Computed values

* B2 TiZn (Pm-3m), (210) surface: r²SCAN vacuum work function 4.08 eV
* Lu5Ga3 (21-31) (P6_3/mcm): r²SCAN vacuum work function 3.64 eV